Crystal; Symmetry; Method; Result
PaN2; #225; DFT (PBEsol); cell volume per atom 12.9 Å³/atom
SrBeSi; #187; r2SCAN meta-GGA; ΔH_f -0.32 eV atom⁻¹
BiTaS2; #194; r2SCAN meta-GGA; "root-mean-square band velocity at E_F 10.81 10⁵ m/s; ω_p,mid/ω_p,min 3.2"
CaBrCl; Pnma; G0W0 with spin-orbit coupling; calculated VBM–CBM gap 7.17 eV
Ca2PbBr6; P-31m; r2SCAN+rVV10; "Brillouin figure (n⁷p²/ρv)_max 472 10⁻⁹ m² s/kg; pressure dependence of the mean index of refraction d⟨n⟩/dP 19.41 10⁻³ per GPa; maximum stress-optic coefficient 35.8 per TPa; maximum M_2 (longitudinal acoustic mode) 26.72 10⁻¹⁵ s³/kg"
ZnNbOCl4; #8; r2SCAN+D4; calculated density 3.40 g/cc
BiGaTe; #166; r2SCAN+D4; "calculated density 6.65 g/cc; signed distance to the hull of all other phases (positive above) 44 meV per atom; N(E_F) 0.05 per eV per atom"
Li2OsPt; #187; r2SCAN meta-GGA; ΔH_f -0.21 eV atom⁻¹
CsK3Bi3; P63/m; r2SCAN meta-GGA; "calculated density 3.79 g/cc; signed distance to the hull of all other phases (positive above) 105 meV per atom; cohesive energy of the solid 1.85 eV atom⁻¹; N(E_F) 0.48 per eV per atom"
alpha-CdSO4; Pmn21; r2SCAN, of the electrons alone, at long wavelengths; "optical refractive index 1.720; birefringence Δn 0.013"
Ba3Nb2O7; I4/mmm; DFT (PBEsol); net spin moment 0.00 Bohr magnetons per atom
hexagonal Pd2Ge; P-62m; r2SCAN meta-GGA; ΔH_f -0.52 eV atom⁻¹
LiSrBi; #194; r2SCAN meta-GGA; "calculated density 5.67 g/cc; signed distance to the hull of all other phases (positive above) 9 meV per atom; cohesive energy of the solid 2.88 eV atom⁻¹"
HfNiSb; #62; r2SCAN meta-GGA; "transport spin polarization (negative if minority spins dominate) 0.0 %; smallest principal value of the plasma frequency tensor 2.49 eV; maximum plasma frequency over all directions 3.55 eV; ρλ figure of merit 20.4 10⁻¹⁶ Ω m²; ρ_0λ along the optimal transport axis 15.0 10⁻¹⁶ Ω m²; (ρλ)_max (worst axis) 28.0 10⁻¹⁶ Ω m²"
Li4Cd3ZnP4; P-43m; r2SCAN meta-GGA; ΔH_f -0.58 eV atom⁻¹
SrTh2N2F4; #164; r2SCAN meta-GGA; ΔH_f -3.50 eV atom⁻¹